First-principles data

crystal	symmetry	case	method	remark	result	experiment
rhombohedral Ba2PCl	R-3m	+4.5% strain applied along the [1-100] axis	DFT (PBE)	without LO-TO splitting	highest Γ-point phonon frequency 215 cm^-1	-
trigonal AlGaInAs3	P3m1	+1.5% strain applied along the [11-20] axis	DFT (PBE)	-	lowest Γ-point phonon frequency excluding acoustic modes (imaginary reported as negative) 45.10 cm^-1	-
monoclinic FeKTe2	C2/c	ε_biax = +3% in the (010) plane	hybrid DFT (HSE06)	-	calculated electronic band gap 1.38 eV	-
WMoGeSi3	Amm2	-	DFT (r2SCAN)	-	formation energy from the elements -0.26 eV/atom	-
trigonal ordered Hg0.25Mg0.75S0.5Se0.5	P3m1	-	DFT (LDA)	-	formation energy from the elements -1.01 eV/atom	-
tetragonal TaYO4	I-4m2	-	DFT (r2SCAN)	-	calculated electronic band gap 3.06 eV	TaYO4 (phase not stated): optical gap = 5.1 eV (absorbance spectrum)
orthorhombic MoZrSiGe	Pmmm	-	TPSS	-	electronic density of states near the Fermi level (within about 0.2 eV) 0.554 states/eV per atom; average Fermi velocity 5.502 10⁵ m/s	-
orthorhombic CrCuMgO4	Pnma	-	DFT (r2SCAN)	-	largest single-site spin moment (m_max) 1.610 μB	-
ScHf3	P63/mmc	+1.6% uniaxial strain along [0001]	DFT (r2SCAN)	-	electronic density of states near the Fermi level (within about 0.2 eV) 0.685 states/eV per atom	-
tetragonal NbTi3ZrN5	I4mm	ε_biax = +1.5% in the (001) plane	PW91	-	electronic density of states near the Fermi level (within about 0.2 eV) 0.446 states/eV per atom	-
TiVO4	C2/c	-	DFT (PBE)	-	cell parameter a 9.208 angstrom; lattice parameter b 5.857 angstrom; cell parameter along the c axis 9.218 angstrom; volumetric mass density 4.350 g cm⁻³; mean nearest-neighbour distance 1.885 angstrom; lattice angle β of the conventional cell 90.53 deg	-
tetragonal PtCo2Fe3	P4/mmm	-2.25% biaxial (001) strain at constant perpendicular cell length	DFT (PBEsol)	doubtful	strain energy 16.21 meV atom⁻¹	-